Relaxed structures from a DFT study of the reaction Cu(hfac)2* + H* → Cu(hfac)* + Hhfac* on Al-terminated θ-CuAl2(001) precovered with 10.9 H per nm²

They can include metastable forms and reference structures, such as a clean host or a free molecule. Learned potentials proposed many of the starting structures, and made any amorphous part.

A slab (Al80Cu30H20), relaxed in rev-vdW-DF2 with the first 60 atoms held:
130
Lattice="13.5152 0 0 0 13.5152 0 0 0 25" pbc="T T F"
Al 2.275 0.068 6
Al 5.474 0.428 6
Al 13.447 2.275 6
Al 3.131 2.635 6
Al 7.681 2.771 6
Al 10.88 3.131 6
Al 5.338 4.978 6
Al 8.537 5.338 6
Al 13.087 5.474 6
Al 2.771 5.834 6
Al 10.744 7.681 6
Al 0.428 8.041 6
Al 4.978 8.177 6
Al 8.177 8.537 6
Al 2.635 10.384 6
Al 5.834 10.744 6
Al 10.384 10.88 6
Al 0.068 11.24 6
Al 8.041 13.087 6
Al 11.24 13.447 6
Cu 0 0 7.218
Cu 9.461 1.352 7.218
Cu 5.406 2.703 7.218
Cu 1.352 4.055 7.218
Cu 10.812 5.406 7.218
Cu 6.758 6.758 7.218
Cu 2.703 8.109 7.218
Cu 12.164 9.461 7.218
Cu 8.109 10.812 7.218
Cu 4.055 12.164 7.218
Al 3.987 0.924 8.435
Al 7.186 1.284 8.435
Al 11.736 1.419 8.435
Al 1.419 1.779 8.435
Al 9.393 3.627 8.435
Al 12.591 3.987 8.435
Al 3.627 4.122 8.435
Al 6.826 4.482 8.435
Al 1.284 6.33 8.435
Al 4.482 6.69 8.435
Al 9.033 6.826 8.435
Al 12.232 7.186 8.435
Al 6.69 9.033 8.435
Al 9.889 9.393 8.435
Al 0.924 9.529 8.435
Al 4.122 9.889 8.435
Al 12.096 11.736 8.435
Al 1.779 12.096 8.435
Al 6.33 12.232 8.435
Al 9.529 12.591 8.435
Cu 0 0 9.653
Cu 9.461 1.352 9.653
Cu 5.406 2.703 9.653
Cu 1.352 4.055 9.653
Cu 10.812 5.406 9.653
Cu 6.758 6.758 9.653
Cu 2.703 8.109 9.653
Cu 12.164 9.461 9.653
Cu 8.109 10.812 9.653
Cu 4.055 12.164 9.653
Al 13.422 2.347 10.725
Al 10.627 7.681 10.714
Al 4.995 8.209 10.719
Al 0.196 11.201 10.693
Al 7.961 13.113 10.68
Al 11.222 13.32 10.744
Al 2.317 0.137 10.78
Al 5.47 0.458 10.803
Al 5.241 5.018 10.751
Al 8.525 5.34 10.803
Al 0.4 7.943 10.804
Al 5.816 10.699 10.768
Al 3.138 2.679 10.927
Al 7.68 2.718 10.869
Al 10.838 3.204 10.86
Al 13.036 5.34 10.943
Al 2.725 5.859 10.916
Al 8.139 8.553 10.862
Al 2.748 10.351 10.921
Al 10.352 10.75 10.913
Cu 0.06 0.04 12.073
Cu 9.536 1.43 12.124
Cu 5.402 2.693 12.123
Cu 10.693 5.453 12.094
Cu 6.811 6.762 12.102
Cu 2.694 8.113 12.126
Cu 8.108 10.817 12.148
Cu 4.09 12.146 12.126
Cu 1.396 4.114 12.174
Cu 12.122 9.438 12.169
Al 11.902 1.633 12.773
Al 6.921 4.434 12.848
Al 12.289 7.002 12.92
Al 6.397 12.367 12.877
Al 9.583 12.608 12.896
Al 4.559 6.796 12.989
Al 6.446 9.097 13.017
Al 0.968 9.646 13.007
Al 12.312 11.747 13.031
Al 1.78 12.08 13.039
Al 4.008 0.819 13.13
Al 1.379 1.779 13.11
Al 3.642 3.977 13.372
Al 1.566 6.346 13.447
Al 8.939 6.57 13.448
H 9.038 0.707 13.48
Al 9.73 3.637 13.482
H 11.697 8.603 13.507
Al 9.894 9.728 13.535
Al 3.962 9.929 13.486
H 9.393 8.163 13.746
H 12.113 2.84 13.932
H 8.065 4.029 13.98
H 4.283 5.509 14.036
H 10.923 12.308 13.977
H 6.905 13.504 14.03
H 2.635 1.148 14.079
Al 6.326 1.647 14.127
H 13.497 6.877 14.07
Al 0.016 3.8 14.158
H 4.844 0.878 14.656
H 0.746 2.288 14.668
H 3.449 3.348 14.845
H 2.116 6.139 14.943
H 10.125 3.316 14.998
H 8.753 6.127 14.98
H 3.445 10.144 14.997
H 10.153 10.214 15.038
H 7.051 2.21 15.421
H 13.186 4.667 15.441
